{"formula": "Ge2SiN4", "sg": "#6", "case": "neutral N vacancy defect (site 6 of 8), supercell size: 28 atoms, reference: pure elements", "xc": "PET-OMat-S (machine-learned potential)", "defect formation energy [eV]": 2.3}
{"formula": "ordered Ta0.6Nb0.4C", "sg": "#12", "case": "Hf on the Ta site (site 2 of 2), 16.7% Hf-doped", "xc": "DFT (LDA)", "density of states within about 0.4 eV of the Fermi energy [states/eV per atom]": 0.335}